Cr3B7O13Br (F-43c)
functional: r2SCAN+U
single-axis rms displacement u_rms (Cr, 298 K): 0.078 Å
single-axis rms displacement u_rms (B, 298 K): 0.063 Å
single-axis rms displacement u_rms (O, 298 K): 0.062 Å
single-axis rms displacement u_rms (Br, 298 K): 0.103 Å

BaSr2As4 (Fdd2), holes
functional: HSE06 with spin–orbit coupling
S (300 K, doping 1e+18 cm⁻³): 632 μV/K
S (300 K, doping 1e+19 cm⁻³): 435 μV/K
S (300 K, doping 1e+20 cm⁻³): 241 μV/K
S (300 K, doping 1e+21 cm⁻³): 76 μV/K